Compound & Case & Functional & Remark & ²H C_Q [MHz] & EFG asymmetry parameter η \\
\hline
amorphous In-Ga-Zn oxide (In:Ga:Zn = 5:1:6) & H atom (neighbours Zn at 1.64 Å (which has 3 O), Zn at 1.74 Å (3 O); nearest O at 2.65 and 2.88 Å) at an O vacancy holding one H (charge +1; as H on metal; the missing O was bonded to 1 In and 2 Zn; nearest metals Zn at 1.9 Å, Zn at 2.0 Å, In at 2.3 Å, Zn at 2.8 Å and Zn at 3.1 Å) & HSE06 on r²SCAN geometries & such values missed their lab check, which had only other elements; a learned potential made the glass; includes a lasting rearrangement of the glass & 0.074 & 0.25 \\